{"compound": "AlBAs2", "space_group": "R3m", "system": "-3% uniaxial strain along [1-100]", "method": "CHGNet 0.3.0 (machine-learned potential)", "remark": "doubtful: it relaxed to a cell whose proportions differ from the given one's by over 8%", "minimum optical phonon frequency ω_min at the Γ point (imaginary modes negative) [cm^-1]": 64.97}
{"compound": "HfSnSe4", "space_group": "P2/m", "method": "r2SCAN+D3(BJ)", "minimum optical phonon frequency ω_min at the Γ point (imaginary modes negative) [cm^-1]": 40.38}
{"compound": "LiTl2AlCl6", "space_group": "Fm-3m", "method": "SevenNet-0 (machine-learned potential)", "minimum optical phonon frequency ω_min at the Γ point (imaginary modes negative) [cm^-1]": 14.50}
{"compound": "Ta4Pd", "space_group": "I4/mmm", "method": "r2SCAN", "electronic density of states near the Fermi level (within about 0.2 eV) [states/eV per atom]": 0.920}